DFT-r2SCAN gives KLi2PbF8 (P-1) an electrons per atom (filled shells, F 2p) of 5.6 and a band centre from the valence band top (filled shells, F 2p) of -1.68 eV.